| formula | case | theory | closest argon–oxygen distance, charge state 0 [Å] | closest argon–oxygen distance, charge state -2 [Å] |
|---|---|---|---|---|
| hafnon (hafnium orthosilicate) | interstitial argon (Ar<sub>i</sub>) | HSE06 | 2.29 | 2.34 |